DFT results

## the reaction SiHCl2* → SiCl2* + H* on Si-terminated TiSi(210) (axes b < c < a)
optB88-vdW//rev-vdW-DF2 results
remark: not checked against measurements
energy change of the surface reaction, each species adsorbed on its own: 0.19 eV

## the gas-phase ion-pair formation e⁻ + ZrClBr3 → ZrClBr2⁺ + Br⁻ + e⁻
ωB97M-V//ωB97X-D3(BJ) results
remark: not checked against measurements
minimum energy thermochemically required for the reaction at 0 K: 8.63 eV

## amorphous InGaZnO4 of low density (5.53 g/cm³), O atom (bonded to 3 In and 1 Zn at 2.02 to 2.30 Å), defect-free, quenched sample 7
DFT-r2SCAN results
remark: such values missed their lab check; a learned potential made the glass
¹⁷O C_Q: 2.01 MHz
EFG asymmetry parameter η: 0.37

## monoclinic ZrO2, space group P21/c, -1% biaxial strain relative to the polar phase's (101) plane, lowest-energy orientation for this phase
r²SCAN+rVV10 results
remark: not checked against measurements; the monoclinic phase is strongly distorted
mean strain-clamped static permittivity, electronic plus ionic: 36.6
static permittivity normal to the film (at fixed strain, with its long axis at about 45° to the film's normal, its twofold axis in the film's plane and the normal within its acute angle): 32.0
average high-frequency dielectric constant ε∞: 4.87
ε_min^S (static, smallest principal value): 17.3
ε2^S (static, ε1^S ≤ ε2^S ≤ ε3^S, principal values): 28.0
largest principal static εr at constant strain: 64.6

## the reaction CO* → C* + O* on Si-terminated C49-TiSi2(021) (axes a < c < b)
harmonic transition-state theory on r²SCAN+rVV10//rev-vdW-DF2 results
remark: the same calculation in rev-vdW-DF2 missed its lab check on barriers
decadic logarithm of the forward rate coefficient in s⁻¹ at 200 °C: 3.4
decadic logarithm of the forward rate coefficient in s⁻¹ at 300 °C: 4.9
decadic logarithm of the forward rate coefficient in s⁻¹ at 400 °C: 5.9
log10(k_rev/s⁻¹) at 300 °C, per site at unit coverages: -10.4
log10 of the reactive sticking coefficient at 300 °C: -1.4

## α-cristobalite SiO2(101) slab bearing 4.9 single silanols (≡Si-OH) per square nanometer of surface, band of the O-H stretch of OH bonded to Si (one mode per cell) at the reacting site after the step O-HfCl3* + N2H4 → O-HfCl2(NHNH2)* + HCl (earlier: HfCl4 binds at O-H and loses Cl as HCl), A_cell = 1.6 nm²
r²SCAN+rVV10 results
remark: not checked against measurements; the product may have lower forms
IR intensity per cell from the dynamic dipole normal to the surface: 6.7 km/mol

## SiH3 surface species on a NiSi2(111) slab with silicon termination
RPBE//rev-vdW-DF2 results
remark: the same calculation in rev-vdW-DF2 missed its lab check
formation energy relative to SiH4(g) and H2(g): -0.29 eV

## CH3N(CH)CH2CH2N(CH3)CH3 on the mixed aluminum/nickel-terminated NiAl (110) surface
r²SCAN+rVV10//rev-vdW-DF2 results
remark: the same calculation in rev-vdW-DF2 missed its lab check
ΔE_form with CH4, NH3 and H2 gases as the energy reference: 6.16 eV

## CH3I on the mixed nickel/silicon-terminated NiSi (111) surface
optB88-vdW//rev-vdW-DF2 results
remark: the same calculation in rev-vdW-DF2 missed its lab check
E_ads (negative if bound): -0.65 eV
ΔE_form with CH4, HI and H2 gases as the energy reference: -0.01 eV

## gaseous CrOF⁻, quintet, anion of: fluorooxochromium
ωB97X-D3(BJ) results
net Hirshfeld charge on the Cr atom: 0.11 e
net Hirshfeld charge on the O atom: -0.65 e
net Hirshfeld charge on the F atom: -0.46 e
Hirshfeld atomic spin population of chromium: 3.99
Hirshfeld atomic spin population of oxygen: -0.05
Hirshfeld atomic spin population of fluorine: 0.06

## CuAl2 in I4/mcm, free-standing 0.8 nm diameter [110] nanowire, 30 atoms per repeat, as Al20Cu10
RPBE on rescaled r²SCAN geometries results
remark: this method missed its lab check on elements' work functions
electron work function: 4.11 eV

## Li2PdIn in F-43m, crystal structure from r2SCAN
DFT-PBEsol results
ρ₀λ product (constant mean free path approximation): 9.06 ×10⁻¹⁶ Ω m²

## a 4-layer stack of InSe in AbbA BccB CaaC AccA stacking, sites lettered from the bottom, anions in capitals
HSE06 on r²SCAN+rVV10 geometries results
remark: not checked against measurements
VBM relative to the vacuum level above (at 0.11 of the way from Γ to K): -5.934 eV
VBM weight on layer 1 from the bottom: 16 %
VBM weight on layer 2 from the bottom: 37 %
VBM weight on layer 3 from the bottom: 34 %
VBM weight on layer 4 from the bottom: 13 %
vacuum-aligned CBM at the Gamma point (top-side vacuum reference): -4.423 eV

## CH2C(C)O on the (211) surface of rhodium
optB88-vdW//rev-vdW-DF2 results
remark: the same calculation in rev-vdW-DF2 missed its lab check
ΔE_form with CH4, H2O and H2 gases as the energy reference: 2.83 eV

## TaN(001)/m-HfO2(001)/TaN(001) stack, added O atom (bonded to 5 Ta at 2.11 to 2.54 Å; in the electrode's outer plane) at O on N's site (in the electrode's outer plane) in a stack
DFT-r2SCAN results
remark: one small model of the interface; the stack has a lower, rebuilt form
topological (Bader) charge of O in the ground state: -1.37 e

## β-Ga2O3 in C2/m, S substituting for O, 3-coordinated O site shared by two Ga octahedra, 1×10²⁰ uncharged defects per cm³
PBEsol (partly with r²SCAN force constants) + T-matrix and Boltzmann transport results
remark: the same calculation in r2SCAN missed its lab check; the longest shear waves are probably too slow
mean phonon-defect scattering rate τ⁻¹ at 1 THz from the mass perturbation VM alone: 0.0047 ns⁻¹

## AlCl2(OH2) + Cl⁺ + 2e⁻ channel in the electron ionization of gas-phase AlCl3(OH2)
r²SCAN-D4//ωB97X-D3(BJ) results
remark: not checked against measurements
minimum energy thermochemically required for the reaction at 0 K: 18.17 eV

## gaseous In(dmae)⁺, doublet, cation of: (2-dimethylaminoethoxo)indium
ωB97X-D3(BJ) results
net Hirshfeld charge on the In atom: 0.75 e
Hirshfeld charge on the 2-dimethylaminoethoxo ligand: 0.25 e
Hirshfeld atomic spin population of indium: 0.69
Hirshfeld spin population on the 2-dimethylaminoethoxo ligand: 0.31

## cubic Y2O3 in Ia-3, N substituting for O complexed with a vacancy on the O sublattice, charge -1, atom: O with 4 Y at 2.25 to 2.29 Å, 3.2 Å from the defect
r²SCAN ΔSCF results
remark: such values missed their lab check
O 1s core-level shift relative to the perfect crystal: -0.36 eV
initial-state O 1s binding-energy shift with respect to the pristine crystal: -0.35 eV
final-state contribution to the O 1s core-level shift relative to the perfect crystal: -0.01 eV

## amorphous In2O3, In atom (bonded to 6 O; 3.61 Å from the defect) at an O vacancy (charge +2; the missing O was bonded to 3 In; nearest metals In at 2.5 Å, In at 2.9 Å, In at 3.2 Å, In at 3.6 Å and In at 3.8 Å)
DFT-r2SCAN results
remark: not checked against measurements; a learned potential made the glass; includes a lasting rearrangement of the glass; without the cell's charged background, about 0.2 eV higher per unit of positive charge; with the core hole its sign may differ
ΔEB(In 1s, initial state) with respect to the pristine-film In average: 0.13 eV
change in the atom's initial-state In 1s binding energy on introducing the defect: -0.04 eV

## amorphous In-Ga-Zn-O (In:Ga:Zn = 1:3:2), Zn atom (neighbours O at 1.91, 1.96, 1.97 and 2.11 Å; nearest metal Ga at 3.07 Å; 3.98 Å from the defect) at an O vacancy (charge +2; the missing O was bonded to 2 In, 1 Ga and 1 Zn; nearest metals Ga at 2.1 Å, In at 2.3 Å, Zn at 2.5 Å, In at 2.7 Å and Ga at 3.6 Å)
r²SCAN ΔSCF results
remark: not checked against measurements; a learned potential made the glass; includes a lasting rearrangement of the glass; without the cell's charged background, about 0.2 eV higher per unit of positive charge
core-electron binding energy shift ΔCEBE of Zn 2p from the Zn mean in the defect-free film: -0.02 eV

## ZrO2 (Pca2₁) doped with Si at 6.25% of the cation sublattice, (001) layer strained biaxially by -1%, random alloy modelled by a single Zr30Si2O64 SQS, no domain walls, long axis as 1 and polarization direction as 3, fluorite taken as the nonpolar reference
r²SCAN+rVV10 results
remark: not checked against measurements
C11: 334 GPa
C22: 380 GPa
C33: 396 GPa
C23: 138 GPa
C13: 112 GPa
C12: 138 GPa

## the aqueous cleavage of the Ge-O bond of GeF3-OGe(OH)3 (a cluster model of GeO2) by HF2⁻, 3 further explicit waters, etchant at 1 mol/L, associative path
PBE0-D3(BJ)/SMD//B3LYP-D4 results
remark: this method missed its lab check; the change with temperature is unreliable
base-10 logarithm of the per-bond Eyring rate in s⁻¹ at 80 °C and an etchant concentration of 1 mol L⁻¹: 6.5

## 2H-MoS2 in P63/mmc, interstitial P
DFT-HSE06 results
remark: a lower state may be missing; this method missed its lab check
most positive stable charge state: 0.00 e
lowest stable charge state q: -1 e